Relaxed structures from a DFT study of SiMe3(NHSiMe3) adsorbed on bare Al(111)

They can include metastable forms and reference structures, such as a clean host or a free molecule. Learned potentials proposed many of the starting structures, and made any amorphous part.

A slab (Al64C6H19NSi2), relaxed in r2SCAN+rVV10 with the first 32 atoms held:
92
Lattice="11.281 0 0 -5.6405 9.7697 0 0 0 31" pbc="T T F"
Al 0 1.628 5
Al 2.82 1.628 5
Al 5.641 1.628 5
Al 8.461 1.628 5
Al -1.41 4.071 5
Al 1.41 4.071 5
Al 4.23 4.071 5
Al 7.051 4.071 5
Al -2.82 6.513 5
Al 0 6.513 5
Al 2.82 6.513 5
Al 5.641 6.513 5
Al -4.23 8.956 5
Al -1.41 8.956 5
Al 1.41 8.956 5
Al 4.23 8.956 5
Al 1.41 0.814 7.303
Al 4.23 0.814 7.303
Al 7.051 0.814 7.303
Al 9.871 0.814 7.303
Al 0 3.257 7.303
Al 2.82 3.257 7.303
Al 5.641 3.257 7.303
Al 8.461 3.257 7.303
Al -1.41 5.699 7.303
Al 1.41 5.699 7.303
Al 4.23 5.699 7.303
Al 7.051 5.699 7.303
Al -2.82 8.141 7.303
Al 0 8.141 7.303
Al 2.82 8.141 7.303
Al 5.641 8.141 7.303
Al 2.807 0.005 9.612
Al 5.631 0.005 9.618
Al 8.443 0.01 9.621
Al 11.268 0.009 9.611
Al 7.041 2.45 9.622
Al 1.394 2.454 9.613
Al 4.219 2.452 9.613
Al 9.855 2.453 9.625
Al -0.014 4.894 9.629
Al 2.805 4.893 9.623
Al 5.628 4.89 9.615
Al 8.452 4.891 9.622
Al -1.419 7.331 9.624
Al 1.395 7.335 9.627
Al 4.213 7.335 9.609
Al 7.041 7.335 9.614
Al -0.023 1.64 11.938
Al 2.802 1.639 11.921
Al 5.625 1.639 11.94
Al 7.034 4.08 11.946
Al -2.835 6.524 11.946
Al 2.8 6.525 11.949
Al 5.623 6.524 11.92
Al -4.249 8.966 11.948
Al -1.427 8.962 11.936
Al 4.208 8.971 11.925
Al 8.441 1.64 11.961
Al -1.429 4.082 11.967
Al 1.39 4.082 11.951
Al 4.213 4.081 11.95
Al -0.018 6.523 11.967
Al 1.391 8.967 11.964
H 4.183 0.67 14.726
H 4.808 8.059 14.692
H 7.014 5.851 14.833
H 1.229 1.708 14.854
H -3.097 8.29 15.242
C 4.204 0.768 15.816
C 4.754 8.075 15.785
C 1.311 1.738 15.946
C 6.825 5.843 15.912
H 4.546 1.782 16.041
H 6.01 5.137 16.091
H 3.94 7.408 16.084
N -3.595 8.613 16.065
H 4.481 9.091 16.082
H 4.952 0.068 16.196
H 1.622 2.747 16.229
H 0.308 1.574 16.352
H 7.722 5.455 16.4
Si 6.393 7.554 16.529
Si 2.518 0.44 16.554
C 2.622 0.568 18.416
C 6.192 7.531 18.387
H 3.04 1.539 18.693
H 5.483 6.748 18.667
H 5.798 8.473 18.773
H -2.374 9.563 18.834
H 1.646 0.487 18.897
H -4.145 7.328 18.897

A slab (Al64C6H19NSi2), relaxed in r2SCAN+rVV10 with the first 32 atoms held:
92
Lattice="11.281 0 0 -5.6405 9.7697 0 0 0 31" pbc="T T F"
Al 0 1.628 5
Al 2.82 1.628 5
Al 5.641 1.628 5
Al 8.461 1.628 5
Al -1.41 4.071 5
Al 1.41 4.071 5
Al 4.23 4.071 5
Al 7.051 4.071 5
Al -2.82 6.513 5
Al 0 6.513 5
Al 2.82 6.513 5
Al 5.641 6.513 5
Al -4.23 8.956 5
Al -1.41 8.956 5
Al 1.41 8.956 5
Al 4.23 8.956 5
Al 1.41 0.814 7.303
Al 4.23 0.814 7.303
Al 7.051 0.814 7.303
Al 9.871 0.814 7.303
Al 0 3.257 7.303
Al 2.82 3.257 7.303
Al 5.641 3.257 7.303
Al 8.461 3.257 7.303
Al -1.41 5.699 7.303
Al 1.41 5.699 7.303
Al 4.23 5.699 7.303
Al 7.051 5.699 7.303
Al -2.82 8.141 7.303
Al 0 8.141 7.303
Al 2.82 8.141 7.303
Al 5.641 8.141 7.303
Al 2.805 0.012 9.627
Al 5.625 0.011 9.62
Al 8.446 0.007 9.607
Al 11.272 0.008 9.617
Al 1.401 2.451 9.626
Al 4.213 2.453 9.63
Al 7.032 2.454 9.614
Al 9.86 2.453 9.614
Al -0.011 4.889 9.615
Al 2.809 4.891 9.627
Al 5.624 4.893 9.628
Al 8.445 4.893 9.617
Al -1.426 7.337 9.607
Al 1.4 7.336 9.614
Al 4.22 7.33 9.618
Al 7.035 7.337 9.625
Al -0.02 1.64 11.947
Al 5.616 1.641 11.949
Al 8.44 1.644 11.919
Al -1.43 4.084 11.946
Al -2.843 6.526 11.938
Al -0.014 6.524 11.915
Al -1.433 8.97 11.94
Al 1.388 8.967 11.947
Al 4.215 8.965 11.923
Al 2.799 1.642 11.968
Al 1.391 4.083 11.957
Al 4.209 4.084 11.972
Al 7.028 4.085 11.95
Al 2.803 6.526 11.952
Al 5.621 6.526 11.963
Al -4.251 8.969 11.964
H 9.024 0.078 14.595
H -1.116 7.021 14.62
H 6.863 2.288 14.924
H 0.014 9.582 15.318
H 1.817 6.408 15.393
C 9.127 0.005 15.682
C -1.371 7.127 15.679
H -2.195 7.842 15.751
H 3.752 8.74 15.915
H 9.966 0.644 15.976
C 7.097 2.254 15.994
H -1.741 6.157 16.023
N 0.568 9.252 16.099
H 7.926 2.946 16.164
C 1.521 6.466 16.445
Si 7.533 0.516 16.524
H 6.225 2.631 16.534
Si 0.112 7.679 16.673
H 1.244 5.46 16.773
H 2.403 6.763 17.018
C 7.823 0.437 18.369
C -0.362 7.713 18.482
H 8.616 1.134 18.651
H -1.162 8.434 18.662
H 2.503 9.211 18.685
H -0.722 6.73 18.798
H 6.926 0.698 18.933
H 0.475 7.977 19.13

A slab (Al64C6H19NSi2), relaxed in r2SCAN+rVV10 with the first 32 atoms held:
92
Lattice="11.281 0 0 -5.6405 9.7697 0 0 0 31" pbc="T T F"
Al 0 1.628 5
Al 2.82 1.628 5
Al 5.641 1.628 5
Al 8.461 1.628 5
Al -1.41 4.071 5
Al 1.41 4.071 5
Al 4.23 4.071 5
Al 7.051 4.071 5
Al -2.82 6.513 5
Al 0 6.513 5
Al 2.82 6.513 5
Al 5.641 6.513 5
Al -4.23 8.956 5
Al -1.41 8.956 5
Al 1.41 8.956 5
Al 4.23 8.956 5
Al 1.41 0.814 7.303
Al 4.23 0.814 7.303
Al 7.051 0.814 7.303
Al 9.871 0.814 7.303
Al 0 3.257 7.303
Al 2.82 3.257 7.303
Al 5.641 3.257 7.303
Al 8.461 3.257 7.303
Al -1.41 5.699 7.303
Al 1.41 5.699 7.303
Al 4.23 5.699 7.303
Al 7.051 5.699 7.303
Al -2.82 8.141 7.303
Al 0 8.141 7.303
Al 2.82 8.141 7.303
Al 5.641 8.141 7.303
Al 2.797 0.035 9.626
Al 5.632 0.023 9.611
Al 8.445 0.017 9.62
Al 11.273 0.011 9.641
Al 1.414 2.433 9.622
Al 7.032 2.445 9.629
Al 9.858 2.448 9.607
Al -0.015 4.889 9.594
Al 2.815 4.881 9.61
Al 5.631 4.885 9.636
Al 8.45 4.885 9.612
Al -1.421 7.34 9.589
Al 1.394 7.343 9.599
Al 4.226 7.338 9.619
Al 7.036 7.338 9.632
Al 4.198 2.429 9.666
Al 0.018 1.643 11.936
Al 8.447 1.644 11.944
Al 1.411 4.039 11.888
Al -1.423 4.082 11.901
Al -2.828 6.527 11.917
Al -0.014 6.521 11.901
Al 2.8 6.529 11.901
Al -1.452 9.023 11.858
Al 1.391 8.972 11.915
Al 5.592 1.648 11.992
Al 4.209 4.049 11.964
Al 7.043 4.075 11.957
Al 5.63 6.526 11.984
Al -4.224 9.005 11.994
Al 4.213 8.974 11.956
Al 2.792 1.649 12.798
H -1.883 8.288 14.35
H 2.526 4.979 14.391
H -0.084 3.348 14.565
H -0.403 9.176 14.755
H 3.964 2.233 14.978
N 3.04 1.802 15.094
H -0.004 1.721 15.221
C -1.338 8.779 15.159
C 0.21 2.768 15.443
C 2.632 4.739 15.45
H -4.564 9.135 15.46
H 3.689 4.85 15.71
Si 1.993 3.052 15.901
H -1.076 8 15.883
Si 3.286 0.282 16.049
H 2.074 5.493 16.014
H -0.434 3.072 16.272
C -4.042 9.347 16.398
H -3.931 8.397 16.929
H 0.959 0.222 17.003
H 5.09 1.342 17.394
C 4.272 0.646 17.603
C 2.085 3.007 17.775
H -0.91 9.483 17.941
H 1.439 3.824 18.114
H 1.71 2.091 18.232
H 3.086 3.204 18.159
H 3.695 1.05 18.431

A slab (Al64C6H19NSi2), relaxed in rev-vdW-DF2 with the first 32 atoms held:
92
Lattice="11.4311 0 0 -5.7155 9.8996 0 0 0 31.4123" pbc="T T F"
Al 0 1.65 5.066
Al 2.857 1.65 5.066
Al 5.716 1.65 5.066
Al 8.573 1.65 5.066
Al -1.429 4.125 5.066
Al 1.429 4.125 5.066
Al 4.286 4.125 5.066
Al 7.145 4.125 5.066
Al -2.857 6.6 5.066
Al 0 6.6 5.066
Al 2.857 6.6 5.066
Al 5.716 6.6 5.066
Al -4.286 9.075 5.066
Al -1.429 9.075 5.066
Al 1.429 9.075 5.066
Al 4.286 9.075 5.066
Al 1.429 0.825 7.4
Al 4.286 0.825 7.4
Al 7.145 0.825 7.4
Al 10.002 0.825 7.4
Al 0 3.3 7.4
Al 2.858 3.3 7.4
Al 5.716 3.3 7.4
Al 8.573 3.3 7.4
Al -1.429 5.775 7.4
Al 1.429 5.775 7.4
Al 4.286 5.775 7.4
Al 7.145 5.775 7.4
Al -2.857 8.249 7.4
Al 0 8.249 7.4
Al 2.858 8.249 7.4
Al 5.716 8.249 7.4
Al 5.718 -0.001 9.736
Al -1.418 2.463 9.743
Al 7.151 2.47 9.744
Al -2.854 4.947 9.733
Al 0.012 4.946 9.736
Al 2.874 4.938 9.746
Al -1.423 7.423 9.746
Al 1.437 7.417 9.732
Al 4.304 7.42 9.748
Al 2.873 9.897 9.742
Al 1.442 2.464 9.755
Al 4.292 2.47 9.759
Al 5.722 4.946 9.755
Al -4.282 7.425 9.758
Al -5.702 9.893 9.761
Al -2.855 9.897 9.763
Al 0.02 1.64 12.127
Al 2.877 1.639 12.149
Al 5.734 1.641 12.111
Al 8.592 1.639 12.118
Al -1.41 4.113 12.074
Al 1.452 4.114 12.106
Al 4.308 4.112 12.14
Al 7.16 4.113 12.103
Al -2.841 6.594 12.099
Al 0.018 6.588 12.112
Al 2.883 6.584 12.089
Al 5.737 6.588 12.142
Al -1.414 9.064 12.111
Al 1.45 9.063 12.071
Al 4.307 9.063 12.124
Al -4.27 9.066 12.15
H -2.851 5.098 14.801
H 2.218 7.318 14.817
H 0.109 9.673 14.858
H 0.129 4.079 14.954
H -1.236 7.311 15.371
C -2.88 5.017 15.901
C 2.263 7.363 15.919
C 0.27 9.7 15.949
H 6.827 0.486 16.137
C 0.032 4.045 16.053
H 8.201 4.001 16.144
N -0.707 6.953 16.17
H 3.102 8.024 16.192
H -0.288 3.026 16.329
H 7.798 5.732 16.27
H 2.501 6.349 16.279
H 5.083 0.233 16.409
H 1.036 4.207 16.477
Si 0.629 7.983 16.625
Si -1.19 5.347 16.655
C -1.316 5.216 18.526
C 0.806 8.061 18.493
H -1.743 4.239 18.8
H 1.568 8.81 18.76
H -1.97 5.999 18.937
H 1.13 7.101 18.921
H -0.338 5.298 19.022
H -0.138 8.348 18.98

A slab (Al64C6H19NSi2), relaxed in vdW-DF2 with the first 32 atoms held:
92
Lattice="11.5698 0 0 -5.7849 10.0198 0 0 0 31.7936" pbc="T T F"
Al 0 1.67 5.128
Al 2.892 1.67 5.128
Al 5.785 1.67 5.128
Al 8.678 1.67 5.128
Al -1.446 4.175 5.128
Al 1.446 4.175 5.128
Al 4.338 4.175 5.128
Al 7.231 4.175 5.128
Al -2.892 6.68 5.128
Al 0 6.68 5.128
Al 2.892 6.68 5.128
Al 5.785 6.68 5.128
Al -4.338 9.185 5.128
Al -1.446 9.185 5.128
Al 1.446 9.185 5.128
Al 4.338 9.185 5.128
Al 1.446 0.835 7.49
Al 4.338 0.835 7.49
Al 7.231 0.835 7.49
Al 10.124 0.835 7.49
Al 0 3.34 7.49
Al 2.892 3.34 7.49
Al 5.785 3.34 7.49
Al 8.678 3.34 7.49
Al -1.446 5.845 7.49
Al 1.446 5.845 7.49
Al 4.338 5.845 7.49
Al 7.231 5.845 7.49
Al -2.892 8.349 7.49
Al 0 8.349 7.49
Al 2.892 8.349 7.49
Al 5.785 8.349 7.49
Al -2.877 5 9.848
Al 0.028 4.996 9.848
Al 0.019 10.012 9.85
Al -1.422 2.482 9.86
Al 1.475 2.485 9.875
Al 4.359 2.493 9.879
Al 7.252 2.49 9.861
Al 2.925 4.991 9.871
Al 5.803 4.999 9.877
Al -4.322 7.507 9.883
Al -1.429 7.503 9.857
Al 1.473 7.499 9.852
Al 4.37 7.501 9.878
Al -5.758 10.003 9.887
Al -2.878 10.009 9.879
Al 2.924 10.008 9.866
Al -1.411 4.152 12.215
Al 0.036 6.657 12.248
Al -1.412 9.161 12.245
Al 1.484 9.164 12.229
Al 0.039 1.649 12.291
Al 2.934 1.647 12.313
Al 5.824 1.649 12.266
Al 8.714 1.648 12.278
Al 1.489 4.151 12.264
Al 4.38 4.15 12.311
Al 7.266 4.15 12.253
Al -2.855 6.66 12.259
Al 2.935 6.654 12.266
Al 5.825 6.656 12.315
Al -4.301 9.163 12.322
Al 4.376 9.162 12.3
H -0.023 4.173 15.217
H 8.463 5.037 15.204
H -0.331 9.739 15.199
H 1.923 7.473 15.252
H -1.595 7.31 15.79
C -0.081 4.105 16.308
C 8.492 4.883 16.288
C 1.941 7.563 16.343
C -0.212 9.79 16.287
H 6.351 0.513 16.494
H 8.238 3.834 16.474
H -0.318 3.067 16.565
N -1.02 6.972 16.558
H 2.724 8.282 16.606
H 4.634 0.144 16.706
H 0.918 4.324 16.701
H 7.706 5.502 16.731
H 2.237 6.588 16.746
Si -1.377 5.308 17.001
Si 0.248 8.103 17.013
C -1.404 5.105 18.882
C 0.387 8.24 18.895
H -1.729 4.093 19.146
H 1.106 9.021 19.162
H -0.416 5.253 19.327
H -2.091 5.812 19.353
H 0.735 7.31 19.353
H -0.573 8.497 19.35
